Calculated properties

| formula | symmetry | case | functional | remark | result | observed |
|---|---|---|---|---|---|---|
| six-coordinate site of α-AlF3(01-12) | - | ligand transfer F* + Si(CH3)4 → CH3* + SiF(CH3)3, which hands CH3 to a top Al atom (originally bonded to 6 F), 1.92 nm² cell | r2SCAN+rVV10 | - | zero-point energy correction to the activation barrier, relative to the adsorbed state -0.01 eV; ZPE(TS) − ZPE(separated reactants) -0.01 eV; zero-point energy contribution to the adsorption energy prior to reaction 0 eV | - |
| OH-terminated amorphous Ta2O5 (4.7 OH nm⁻²) | - | reaction O-H* + HfCl4 → O-HfCl3* + HCl at a full inhibitor layer of acetic acid (bound by AcOH + OH* → C2H3O2* + H2O; 3.9 per nm²), less one molecule per cell,, 1.27 nm² cell | optB88-vdW//r2SCAN+rVV10 | not checked against measurements; one patch of a glass that a learned potential made; the slab has a lower form | ΔE_TS (vs. separated reactants) -1.58 eV; energy barrier with respect to the adsorbed state 0.41 eV; ΔE_TS, inhibited minus uninhibited surface, each at its best site -0.25 eV | - |
| Cu | No. 225 | freestanding (111) thin film (t = 1.24 nm), 6 atomic layers, with 9 N atoms/nm² adsorbed in an ordered layer on the top face, 300 K, current along [10-1] | r²SCAN | not checked against measurements; the adsorbed layer is unstable against desorbing as molecules | ballistic conductance normalised to width 11.7 G₀/nm; ballistic conductance per unit area 0.730 ×10¹⁵ S/m²; ratio of ballistic conductance per cross-sectional area to that of the bulk 0.622; conductivity normalised by its bulk value at the same constant τ 0.391; ballistic conductance normalized to the clean-film value in the same crystallographic direction 0.605 | - |
| amorphous InGaZnO4 of low density (5.24 g/cm³) | - | Zn atom (bonded to 3 O; to 4 O without the defect; 2.53 Å from the defect) at an O vacancy holding one H (charge -1; as H on metal; the missing O was bonded to 1 In and 2 Zn; nearest metals In at 1.7 Å, Zn at 1.8 Å, Zn at 1.9 Å, Zn at 2.5 Å and Zn at 3.2 Å) | r²SCAN | such values missed their lab check; a learned potential made the glass; metals trap two of the electrons, and in HSE06 such forms are almost never as stable as charge +1 | C_Q(⁶⁷Zn) 50.2 MHz; electric field gradient asymmetry parameter 0.53 | - |
| TiN(111)/Hf0.5Zr0.5O2/TiN(111) heterostructure with an orthorhombic Hf0.5Zr0.5O2 layer | - | Zr atom (bonded to 4 O at 2.18 to 2.74 Å, 1 N at 2.19 Å and 1 Al at 3.12 Å; bonded to the added Al; 2.5 Å into the orthorhombic Hf0.5Zr0.5O2 from the electrode's outer plane that the polarization points towards) at Al on Ti's site (in the electrode's outer plane that the polarization points towards) in a stack | PBEsol ΔSCF on r2SCAN geometries | atoms' shifts narrowly missed their lab check; one small model of the interface; includes a wider rearrangement of the stack; atoms move off their sites; the stack's own moments are left out; a final state screened by an electron from the metal, up to 1 eV under the poorly screened one; the oxide's binding energies are probably too high | E_B^F(Zr 3d, solid) − E_B^V(Zr 3d, ZrF4 gas) -10.13 eV | - |
| indium arsenide InAs | - | - | HSE06 (as a correction to r2SCAN forces) | - | lattice parameter along the a axis 6.109 Å | a = 6.058 Å (cubic) |
| O-site N in amorphous In-Zn mixed oxide ([In]:[Zn] = 1:3) | - | at an O site originally bonded to Zn at 1.92 Å, Zn at 2.15 Å, In at 2.17 Å, In at 2.43 Å | HISS | a learned potential made the glass; not checked against measurements, and a related check on crystals missed; a single hole may be bound too weakly; one site in one model; includes a lasting rearrangement of the glass | transition level ε(0/+) measured down from the CBM 0.83 eV; transition level ε(-/0) measured down from the CBM 1.33 eV; transition level ε(0/+) measured from the VBM 2.12 eV; transition level ε(-/0) measured from the VBM 1.62 eV | - |
| acetylacetone (enol) adsorbed on fluorinated α-Al2O3(0001), with 15.3 bridging F per nm² | - | coverage 0.73 per nm², intact | r2SCAN+rVV10 | not checked against measurements | E_ads (negative for stable adsorption) -0.48 eV | - |
| antiferrodistortive O3SrTi | - | titanium monovacancy, charge -1, spin 1/2, about C1 symmetry, nucleus: O with 1 O at 1.32 Å and 2 Sr at 2.49 to 2.50 Å, part of the defect and with the most spin | r2SCAN on HSE06 geometries | this charge is never the stable one; the state is in doubt; some of the distortion may be the host's own; in a test radical the isotropic part was over 25% off the all-electron value | Fermi contact hyperfine coupling a_iso of ¹⁷O -70.8 MHz; b(¹⁷O) in A∥ = a + 2b -86.3 MHz | - |
| clean (110) surface of tungsten | - | reaction HfCp2Cl2 → Hf(C5H5)2Cl* + Cl* (HfCp2Cl2 = dichlorobis(cyclopentadienyl)hafnium) at a full inhibitor layer of acetic acid (bound by AcOH → C2H3O2* + ½ H2; 7.4 per nm²), 1.48 nm² cell | rev-vdW-DF2//r2SCAN+rVV10 | not checked against measurements; from a constrained structure, not a true saddle | ΔE_TS (vs. separated reactants) 6.01 eV; energy barrier with respect to the adsorbed state 6.47 eV | - |
| reaction chd* → cyclo[CH2CHCHCHCHCH]* + H* on Mo(110) precovered with 10.7 H per nm² | - | 1.12 nm² cell, chd: 1,3-cyclohexadiene | harmonic transition-state theory on optB88-vdW//rev-vdW-DF2 | the same calculation in rev-vdW-DF2 missed its lab check on clean surfaces' barriers; any barrier to entering the layer is left out; may be too fast, as any rise to the separated fragments isn't counted | log₁₀ of the reaction probability per gas-surface collision at 300 °C, without blocking by the layer 0.0 | - |
| the reaction Sc(CH3C(CH2)CH3)I2* → ScI2* + CH3C(CH2)CH3* on Al/Sc-terminated Al3Sc(111) | - | - | r2SCAN+rVV10//rev-vdW-DF2 | this method puts whole depositions too far uphill | energy change of the surface reaction, each species adsorbed on its own 0.48 eV | - |
| AsB | No. 216 | Si substituting for As at the (111) coherent twin boundary, a rotation twin, charge -1, relative to its site in the bulk on the polar fault's lower-energy side | r2SCAN (VASP) | not checked against measurements; uncertain by about 0.005 eV from the potential step across the fault | relative energy of the site with local hexagonal stacking 1.1 Å from the fault midplane on the cation-face side 0.013 eV; E_site (cubic stacking, 1.7 Å from the fault midplane toward the anion face) 0.024 eV; E_site at d = 3.8 Å from the fault center (cation-face side, cubic layer) -0.006 eV; E_site (cubic stacking, 4.5 Å from the fault midplane toward the anion face) 0.030 eV; E_site at d = 6.6 Å from the fault center (cation-face side, cubic layer) -0.001 eV | - |
| HfO2 | Pca21 | Si on Hf's site next to interstitial H, charge +1, C1 symmetry | RPBE at r2SCAN's lattice | - | H-O bond distance at the defect site 0.992 Å; H...O separation between the hydrogen of the defect and the closest acceptor it points towards 1.726 Å; average distance between the defect Si atom and 5 neighboring O atoms 1.830 Å | - |
| a-InGaO (In:Ga = 1:1) | - | Ga atom (bonded to 4 O; 3.28 Å from the defect) at interstitial H (charge -1; as H on metal; nearest metals Ga at 1.6 Å, In at 1.8 Å, Ga at 3.3 Å, In at 3.3 Å and In at 3.5 Å) | r²SCAN | such values missed their lab check; a learned potential made the glass; usually not the lowest form at this charge; includes a lasting rearrangement of the glass | ⁷¹Ga quadrupolar coupling constant C_Q -12.4 MHz; electric field gradient asymmetry parameter 0.77 | - |
| gas-phase reaction ZnCl(NEt2) → ZnCl + NEt2 | - | - | a collision-limit estimate on r2SCAN-D4//PBE0-D3(BJ) | not checked against measurements | log10 of the upper limit to the high-pressure-limit rate constant (s⁻¹) at 200 °C -11.1; log10 of the upper limit to the high-pressure-limit rate constant (s⁻¹) at 300 °C -5.9; log10 of the upper limit to the high-pressure-limit rate constant (s⁻¹) at 400 °C -2.2 | - |